First-principles data

At the DFT (PBEsol) level, the neutral point defect Vac_F (2-fold site) in LiCaUF8 in I-4 (33-atom cell, from the pure elements) shows a defect formation energy of 3.33 eV.